## Ca4PdPt3 (space group P4/mmm)
r2SCAN results
average Bader charge of Ca: 1.36 e
average Bader charge of Pd: -1.05 e
average Bader charge of Pt: -1.46 e

## Pr2(C2O4)3·6H2O (space group P21/c)
r2SCAN+rVV10 results
average Bader charge of Pr: 2.37 e
average Bader charge of H: 0.64 e
average Bader charge of C: 1.75 e
average Bader charge of O: -1.27 e

## Na6MgBr6Cl2 (space group Fm-3m)
r2SCAN+rVV10 results
average Bader charge of Na: 0.87 e
average Bader charge of Mg: 1.72 e
average Bader charge of Br: -0.86 e
average Bader charge of Cl: -0.89 e

## wolframite-type InVO4 (space group P2/c)
r2SCAN results
average Bader charge of In: 2.04 e
average Bader charge of V: 2.38 e
average Bader charge of O: -1.11 e

## Ba2NiRh (space group R3m)
r2SCAN+rVV10 results
average Bader charge of Ba: 0.82 e
average Bader charge of Ni: -0.54 e
average Bader charge of Rh: -1.09 e

## C10H20CaN2O8S2 (space group P-1)
r2SCAN+rVV10 results
average Bader charge of Ca: 1.69 e
average Bader charge of C: 0.34 e
average Bader charge of O: -1.40 e
average Bader charge of N: -1.32 e
average Bader charge of H: 0.10 e
average Bader charge of S: 3.37 e

## Mg4SnBi (space group C2/m)
r2SCAN results
average Bader charge of Mg: 1.43 e
average Bader charge of Sn: -3.17 e
average Bader charge of Bi: -2.54 e

## KHgMnBr6 (space group P-31c)
r2SCAN+U+rVV10 results
average Bader charge of K: 0.85 e
average Bader charge of Hg: 0.79 e
average Bader charge of Mn: 1.42 e
average Bader charge of Br: -0.51 e

## GeOYb3 (space group Pnma)
r2SCAN results
average Bader charge of Yb: 1.26 e
average Bader charge of Ge: -2.27 e
average Bader charge of O: -1.51 e

## Br4KOV (space group C2)
r2SCAN+rVV10 results
average Bader charge of K: 0.84 e
average Bader charge of V: 1.95 e
average Bader charge of O: -0.78 e
average Bader charge of Br: -0.50 e

## Co15V2Y2 (space group R-3m)
r2SCAN results
average Bader charge of Y: 1.67 e
average Bader charge of V: 0.86 e
average Bader charge of Co: -0.34 e

## AgAuSb4 (space group P21/c)
r2SCAN+rVV10 results
average Bader charge of Ag: -0.23 e
average Bader charge of Au: -0.70 e
average Bader charge of Sb: 0.23 e

## NNb3Zn3 (space group Fd-3m)
r2SCAN results
average Bader charge of Nb: 0.99 e
average Bader charge of Zn: -0.39 e
average Bader charge of N: -1.81 e

## Au3BaZn2 (space group Cmcm)
r2SCAN results
average Bader charge of Ba: 1.37 e
average Bader charge of Au: -0.74 e
average Bader charge of Zn: 0.43 e

## Sb16Te3 (space group R-3m)
r2SCAN+rVV10 results
average Bader charge of Sb: 0.07 e
average Bader charge of Te: -0.40 e

## B9NSc (space group R-3m)
r2SCAN results
average Bader charge of Sc: 1.70 e
average Bader charge of B: 0.06 e
average Bader charge of N: -2.23 e

## Sc2Zr3Fe2 (space group C2/m)
r2SCAN results
average Bader charge of Sc: 1.28 e
average Bader charge of Zr: 0.56 e
average Bader charge of Fe: -2.12 e

## Ga3Ni7 (space group C2/m)
r2SCAN results
average Bader charge of Ni: -0.17 e
average Bader charge of Ga: 0.40 e

## Ag3Al5Ca (space group Cmcm)
r2SCAN results
average Bader charge of Ca: 1.45 e
average Bader charge of Ag: -1.99 e
average Bader charge of Al: 0.90 e

## GeSeY2 (space group R-3m)
r2SCAN+rVV10 results
average Bader charge of Y: 1.76 e
average Bader charge of Ge: -2.04 e
average Bader charge of Se: -1.47 e

## KNaMoBr6 (space group P-31c)
r2SCAN+U+rVV10 results
average Bader charge of K: 0.85 e
average Bader charge of Na: 0.87 e
average Bader charge of Mo: 1.76 e
average Bader charge of Br: -0.58 e

## CaCoO4Sr (space group P-1)
r2SCAN+U results
average Bader charge of Sr: 1.64 e
average Bader charge of Ca: 1.58 e
average Bader charge of Co: 1.65 e
average Bader charge of O: -1.22 e

## Al16Pt7Ti6 (space group Fm-3m)
r2SCAN results
average Bader charge of Ti: 1.05 e
average Bader charge of Pt: -4.69 e
average Bader charge of Al: 1.66 e

## Mg2Pd4Zn3 (space group C2/m)
r2SCAN results
average Bader charge of Mg: 1.60 e
average Bader charge of Pd: -0.93 e
average Bader charge of Zn: 0.18 e